| compound | space group | system | theory | remark | result |
|---|---|---|---|---|---|
| Tm2Cr2O7 | I41/a | - | r2SCAN+U | - | volume 11 Å³/atom |
| Li5Mn7O16 | P2/m | - | r2SCAN+U | - | density 4.13 g/cm³; energy above competing phases 20 meV/atom |
| CaAgAl | P-6m2 | - | DFT (r2SCAN) | - | net moment 0.0 μB/atom |
| HfZrSnO6 | P21/c | no spin | r2SCAN+rVV10 | - | volume 12 Å³/atom |
| Ni2Al2O5 | C2/m | - | r2SCAN+U | - | net moment 0.0 μB/atom |
| Mn4IrAl | Amm2 | - | DFT (r2SCAN) | - | energy of formation -0.3 eV/atom |
| MoRu2Cu | P4/mmm | - | DFT (r2SCAN) | - | density 11.05 g/cm³; cohesive energy 5.37 eV/atom; states at Fermi level 0.599 per eV per atom |
| MgCN2 | R-3m | - | r2SCAN+rVV10 | - | shear modulus 27 GPa; Young's modulus 74 GPa |
| InI2 | Pnna | - | the Bethe-Salpeter equation (on r2SCAN's bands) | - | binding energy of the lowest singlet exciton by the Bethe-Salpeter equation 0.228 eV; separation of the lowest singlet from the first that isn't dark 49 meV; height of the lowest singlet exciton above the lowest triplet 25.2 meV |
| TmFePd6 | P4/mmm | double counting: fixed, bands: pbesol, kelvin: 600 | PBEsol+DMFT at 600 K with a fixed double counting | 4f levels left out | magnetic ions' share of the states at the poorer edge of the gap by DMFT, taken as 0 if there is no gap or a wide band sets it 0.00 % |
| TaFeSi | Pnma | - | DFT (r2SCAN) | - | magnetisation μ0M in r2SCAN 0.00 T |
| Ti2Nb3C | P-1 | - | DFT (r2SCAN) | - | density 6.86 g/cm³; energy above competing phases 27 meV/atom; cohesive energy 6.40 eV/atom |
| Ge4Te3S | R3m | (21-31) surface | r2SCAN+rVV10 | - | surface energy 0.4 J/m2 |
| Sc3MgSi | Amm2 | - | DFT (r2SCAN) | - | volume 22 Å³/atom |
| Sc3B4C | C2/m | (13-4) face | DFT (r2SCAN) | - | work function 3.7 eV |
| half-Heusler FeTiTe | - | (110) face, no spin | DFT (r2SCAN) | - | ionization energy 3.8 eV |
| Mg2SiO3(OH)2 | P31m | - | r2SCAN+rVV10 | - | energy of formation -2.5 eV/atom |
| CsVSe2 | I4122 | - | r2SCAN+rVV10 | the magnetic order is undecided | largest atomic moment 1.83 μB; magnetisation 0.16 T; lead of parallel spins over the best other order 3 meV per magnetic atom |
| Mn3Fe | Immm | (001) face | DFT (r2SCAN) | - | surface energy 2.1 J/m2 |
| lithiated spinel LiTiO2 | - | - | DFT (r2SCAN) | - | largest atomic moment 0.51 μB; magnetisation 0.00 T; size of the spin polarisation at Fermi level 0.00 %; lead of parallel spins over the best other order -8 meV per magnetic atom |
| NiZrWN4 | I4/mcm | - | DFT (r2SCAN) | - | density 8.25 g/cm³; cohesive energy 5.93 eV/atom |
| LiSi3BO8 | P1 | gap: HSE06, wavelength: 589, thickness: 500 | r2SCAN with independent particles and HSE06's gap, at long wavelengths | - | long-wave refractive index by independent particles 1.54; long-wave birefringence by independent particles 0.008 |
| CoPd3As2 | P-62m | - | DFT (r2SCAN) | - | density 10.08 g/cm³; energy above competing phases 51 meV/atom; cohesive energy 4.07 eV/atom; states at Fermi level 0.45 per eV per atom |
| W2CuSn | P4/nmm | - | DFT (r2SCAN) | - | density 13.32 g/cm³; energy above competing phases 181 meV/atom; cohesive energy 5.59 eV/atom; states at Fermi level 0.39 per eV per atom |
| Ca3Ni5 | P63/mmc | (10-11) face | DFT (r2SCAN) | - | surface energy 1.1 J/m2 |
| Ge3WN6 | P3m1 | - | DFT (r2SCAN) | - | energy of formation -0.1 eV/atom |
| Ga2GeSb | P-3m1 | - | r2SCAN+rVV10 | - | energy of formation 0.0 eV/atom |
| Ti4VMoC3N3 | P63/mmc | - | DFT (r2SCAN) | - | shear modulus 213 GPa; Young's modulus 518 GPa |
| InAlNbTe5 | P-1 | - | r2SCAN+rVV10 | - | density 5.68 g/cm³; energy above competing phases 166 meV/atom; cohesive energy 3.54 eV/atom |
| BaTaAg | P-3m1 | - | DFT (r2SCAN) | - | density 6.95 g/cm³; energy above competing phases 325 meV/atom; cohesive energy 4.14 eV/atom; states at Fermi level 0.79 per eV per atom |
| Ag2RhHfO5 | P63mc | - | DFT (r2SCAN) | - | density 8.70 g/cm³; energy above competing phases 251 meV/atom; cohesive energy 4.91 eV/atom; states at Fermi level 0.27 per eV per atom |
| Pt3C | R-3m | - | DFT (r2SCAN) | - | net moment 0.0 μB/atom |